When a Te-on-Hg antisite in Cd3HgTe4 in P-4m2 (in the growth that favours it most) is calculated with r2SCAN+rVV10 with HSE06 band edges (remark: further charges may be stable), the E_form (EF at midgap) is 1.18 eV.
When a random alloy of Ca0.35Sr0.65MoO4 in I41/a is calculated with HSE06, the calculated band gap is 5.10 eV.
We ran HSE06 on the (100) surface of CaTi2F10 in C2 (ending in 2 F over CaTi2F6, from the bulk band edges) and found that its E_vac − E_CBM is 5.03 eV.
When Ni incorporated on the Ag sublattice in Ag3NSeO3 in R3c is calculated with HSE06, the (+/0) level relative to the valence band maximum is 1.42 eV and the (+/0) level's depth below the conduction band minimum is 0.43 eV.
We ran r2SCAN on the (010) facet of MnCu2GeSe4 in Pmn2_1 (outermost layer 2 Se, subsurface 2 Cu, from the bulk band edges) and found that its E_vac − E_CBM is 4.52 eV.
When Sb vacancy in half-Heusler ScPtSb in F-43m is calculated with r2SCAN with HSE06 band edges (remark: further charges may be stable), the zero-phonon energy for hole capture at a centre of charge -2 is 0.49 eV, the Franck-Condon shift dFC for capture of a hole by a center of charge -2 is 0.05 eV, the emission peak energy for radiative hole capture in charge state -2 is 0.44 eV and the photoluminescence linewidth at 300 K for recombination of a valence-band hole with the defect in charge state -2 is 0.12 eV.
When the (110) surface of Ca4PNSe in Cmcm (ending in half a plane of Ca over Ca, from the bulk band edges) is calculated with r2SCAN, the E_vac − E_CBM is 0.95 eV.
We ran r2SCAN on the (10-1) surface of Y4In2O in P21/m (ending in O over Y) and found that its mean tensile surface stress (τ11 + τ22)/2 is 1.1 N/m.